Formula, Symmetry, System, Functional, Remark, Result
YAg9Bi2, P-1, "neutral Bi vacancy, 36-atom cell", r2SCAN, -, mean radial displacement of the defect's first coordination shell (positive outward) -0.026 Å; maximum host-atom displacement 0.410 Å
tetragonal CuCdHgAlS4, "I-4, tetragonal", -, HSE06, doubtful: the differences between the cells may be largely numerical noise or rounding, bulk elastic modulus 54 GPa
monoclinic ordered Hf0.8Zr0.2Se2, "C2/m, monoclinic", "free-standing 2D crystal, 1 layer", HSE06+D3, -, electron affinity χ 4.85 eV
tetragonal MgCu2SbS4, "I-42m, tetragonal", -, HSE06, -, DOS near EF (about ±0.4 eV) 0.273 states/eV per atom
purple plague (AuAl2), -, -, optB88-vdW, -, DOS near EF (about ±0.4 eV) 0.290 states/eV per atom
monoclinic NbWS3Se, "Pm, monoclinic", "neutral W vacancy (V_W), 36-atom cell", HSE06+D3(BJ), -, DOS near EF (about ±0.4 eV) 0.354 states/eV per atom
orthorhombic Cd3STe2, "Imm2, orthorhombic", "(100) slab, 11.1 Å film", r2SCAN, -, γ_surf 0.29 J/m^2
tetragonal CaIrNiP2 (calcium iridium nickel phosphide), "I-4m2, tetragonal", "C at the P position (C_P), 1 in 10", HSE06, -, substitution energy E_sub 2.14 eV